We ran harmonic transition-state theory on rev-vdW-DF2 on RhF₆* → RhF₅* + F* on Rh(111) precovered with 15.9 Zn/nm² (1.01 nm² of surface per periodic cell) (remark: this method missed its lab check on clean surfaces' barriers; it may split as it lands; may be too fast, as any rise to the separated fragments isn't counted; further bonds break past the saddle) and found that its log10 of the forward rate coefficient in s⁻¹ at 200 °C is 10.8, its log10 of the forward rate coefficient in s⁻¹ at 300 °C is 11.3 and its log10 of the forward rate coefficient in s⁻¹ at 400 °C is 11.6.

When the dissociation step *CHCH(CH)O → *CHCHO + *CH on the (100) facet of Ir is calculated with harmonic transition-state theory on rev-vdW-DF2 (remark: this method missed its lab check on barriers), the log10 of the forward rate coefficient in s⁻¹ at 200 °C is 8.2, the log10 of the forward rate coefficient in s⁻¹ at 300 °C is 9.2, the log10 of the forward rate coefficient in s⁻¹ at 400 °C is 9.9 and the base-10 logarithm of the per-site reverse rate constant in s⁻¹ at 300 °C and unit coverages is -2.8.

We ran harmonic transition-state theory on RPBE//rev-vdW-DF2 on the reaction Ru(dmpd)2* → Ru(CH3C(CH)CHC(CH2)CH3)(dmpd)* + H* on Ru(0001) precovered with 5.0 H per nm² (1.59 nm² cell, dmpd: 2,4-dimethylpentadienyl) (remark: the search may have missed a lower arrangement of the layer; may be too fast, as any rise to the separated fragments isn't counted; the reactant is unbound in this method, so this means little) and found that its log10 of the forward rate coefficient in s⁻¹ at 200 °C is 10.5, its log10 of the forward rate coefficient in s⁻¹ at 300 °C is 11.0 and its log10 of the forward rate coefficient in s⁻¹ at 400 °C is 11.3.

When the reaction Ru(EtCp)2* → Ru(EtCp)* + (EtCp)* on Al-terminated RuAl(100) precovered with 1.9 CH3CH(CH2)CH3 per nm² (1.61 nm² of surface per periodic cell) is calculated with harmonic transition-state theory on r²SCAN+rVV10//rev-vdW-DF2 (remark: the same calculation in rev-vdW-DF2 missed its lab check on clean surfaces' barriers; the path may rise further; only an estimate, as no saddle converged; may be too fast, as any rise to the separated fragments isn't counted), the log10 of the forward rate coefficient in s⁻¹ at 200 °C is -16.8, the log10 of the forward rate coefficient in s⁻¹ at 300 °C is -11.8, the log10 of the forward rate coefficient in s⁻¹ at 400 °C is -8.2 and the base-10 logarithm of the reaction probability per incident gas molecule at 300 °C, if not blocked by the layer is -19.4.

We ran harmonic transition-state theory on RPBE//rev-vdW-DF2 on the reaction Zr(C2H5)Cl3* → Zr(C2H4)Cl3* + H* on Al-terminated D023-ZrAl3(110) (remark: the barrier may be too low, as DFT didn't follow the whole path) and found that its log10 of the forward rate coefficient in s⁻¹ at 200 °C is 7.6, its log10 of the forward rate coefficient in s⁻¹ at 300 °C is 8.6, its log10 of the forward rate coefficient in s⁻¹ at 400 °C is 9.3 and its base-10 logarithm of the per-site reverse rate constant in s⁻¹ at 300 °C and unit coverages is 8.2.

We ran harmonic transition-state theory on rev-vdW-DF2 on the reaction cyclo[CCCHCHCH]* → CCHCHCHC* on Mo(110) precovered with 10.7 O per nm² (1.12 nm² cell) (remark: this method missed its lab check on clean surfaces' barriers; the layer has a lower arrangement that the search missed) and found that its log10 of the forward rate coefficient in s⁻¹ at 200 °C is 5.8, its log10 of the forward rate coefficient in s⁻¹ at 300 °C is 7.1 and its log10 of the forward rate coefficient in s⁻¹ at 400 °C is 8.0.

We ran harmonic transition-state theory on RPBE//rev-vdW-DF2 on Ti₅Si₃(0001), Si/Ti-terminated: cyclo[CH(SiH₃)CHCHCHCH]* → cyclo[CH(SiH₂)CHCHCHCH]* + H* (remark: the program warned about an electronic state; it probably has a faster way to split) and found that its log10 of the forward rate coefficient in s⁻¹ at 200 °C is 7.4, its log10 of the forward rate coefficient in s⁻¹ at 300 °C is 8.3, its log10 of the forward rate coefficient in s⁻¹ at 400 °C is 9.0, its base-10 logarithm of the per-site reverse rate constant in s⁻¹ at 300 °C and unit coverages is 0.5 and its log10 of the reactive uptake coefficient per gas-surface collision at T = 300 °C is 0.0.

We ran harmonic transition-state theory on RPBE//rev-vdW-DF2 on the reaction MoO2Br2* → MoO2Br* + Br* on Si-terminated tetragonal MoSi2(112) precovered with 4.0 N(CH3)2 per nm² (1.24 nm² cell) (remark: the surface itself rearranges; the saddle has no imaginary mode on a rigid slab; may be too fast, as any rise to the separated fragments isn't counted; the reactant is unbound in this method, so this means little) and found that its log10 of the forward rate coefficient in s⁻¹ at 200 °C is 9.5, its log10 of the forward rate coefficient in s⁻¹ at 300 °C is 10.0 and its log10 of the forward rate coefficient in s⁻¹ at 400 °C is 10.4.

We ran harmonic transition-state theory on RPBE//rev-vdW-DF2 on the reaction AlI* + H* → Al* + HI* on Al/Cu-terminated θ-CuAl2(101) (remark: only an estimate, as no saddle converged) and found that its log10 k_fwd (s⁻¹ per site, unit coverages) at 200 °C is -6.3, its log10 k_fwd (s⁻¹ per site, unit coverages) at 300 °C is -2.8, its log10 k_fwd (s⁻¹ per site, unit coverages) at 400 °C is -0.4 and its base-10 logarithm of the per-site reverse rate constant in s⁻¹ at 300 °C and unit coverages is 10.4.

We ran harmonic transition-state theory on RPBE//rev-vdW-DF2 on *CoH(PF₃)₄ decomposition to *CoH(PF₃)₃ + *PF₃ over the Si-terminated (111) facet of CoSi₂ already covered by 6.1 Co adatoms per nm² (1.49 nm² of surface per periodic cell) (remark: an adsorbed state may be short-lived; the program warned about an electronic state; no saddle, as the path falls straight to the products; may be too fast, as any rise to the separated fragments isn't counted; further bonds break past the saddle; the reactant is unbound in this method, so this means little) and found that its log10 of the forward rate coefficient in s⁻¹ at 200 °C is 1.5, its log10 of the forward rate coefficient in s⁻¹ at 300 °C is 3.1 and its log10 of the forward rate coefficient in s⁻¹ at 400 °C is 4.2.

When SiH₃N(CH₃)₂* → N(CH₃)₂* + SiH₃* on Si-precovered (14.4 nm⁻²) Ru/Si-terminated CsCl-type RuSi(110) (0.97 nm² of surface per periodic cell) is calculated with harmonic transition-state theory on r²SCAN+rVV10//rev-vdW-DF2 (remark: the same calculation in rev-vdW-DF2 missed its lab check on clean surfaces' barriers), the log10 of the forward rate coefficient in s⁻¹ at 200 °C is 6.7, the log10 of the forward rate coefficient in s⁻¹ at 300 °C is 7.6, the log10 of the forward rate coefficient in s⁻¹ at 400 °C is 8.2 and the log10 of the reactive uptake coefficient per gas-surface collision at T = 300 °C is -4.2.

We ran harmonic transition-state theory on r²SCAN+rVV10//rev-vdW-DF2 on the reaction Ni(CH3N(CH3)CH2CHN(CH3)CH3)* → Ni* + CH3N(CH3)CH2CHN(CH3)CH3* on Ni/Si-terminated NiSi(010) (axes b < a < c) (remark: the same calculation in rev-vdW-DF2 missed its lab check on barriers) and found that its log10 of the forward rate coefficient in s⁻¹ at 200 °C is 4.1, its log10 of the forward rate coefficient in s⁻¹ at 300 °C is 5.9, its log10 of the forward rate coefficient in s⁻¹ at 400 °C is 7.2 and its base-10 logarithm of the per-site reverse rate constant in s⁻¹ at 300 °C and unit coverages is 5.9.